When rhombohedral Sc₆PoO₁₂ (No. 148) is calculated with DFT-r2SCAN, the electron band mass is 4.80 m₀.
When monoclinic Ba₂SnTe₃ (No. 15) is calculated with r2SCAN+rVV10, the electron band mass is 0.32 m₀.
We ran DFT-r2SCAN on CsLiOs2O8 (C2/m) and found that its electron band mass is 6.50 m₀.
We ran r2SCAN+rVV10 on triclinic Sr₁₇Ta₁₀S₄₂ (No. 1) and found that its electron band mass is 13.00 m₀.
When triclinic C₁₈H₁₆ClN₃O₂ (No. 2) is calculated with r2SCAN+rVV10, the electron band mass is 9.90 m₀.
When paracelsian-type SrGa₂Si₂O₈ is calculated with DFT-r2SCAN, the electron band mass is 0.47 m₀.
When CsCeTe2 (P63/mmc) is calculated with r2SCAN+rVV10, the electron band mass is 19.00 m₀.
We ran r2SCAN+U on triclinic Y₂MgCrO₆ (No. 2) and found that its electron band mass is 3.80 m₀.
We ran DFT-r2SCAN on monoclinic LiAsO₃ (lithium metaarsenate) (No. 15) and found that its electron band mass is 0.57 m₀.
When Cs6Bi4O9 (P-1) is calculated with DFT-r2SCAN, the electron band mass is 1.40 m₀.
When triclinic BiAuCl₆ (No. 2) is calculated with r2SCAN+rVV10, the electron band mass is 4.50 m₀.
We ran r2SCAN+U+rVV10 on tetragonal K₂MnAuBr₆ (No. 87) and found that its electron band mass is 0.63 m₀.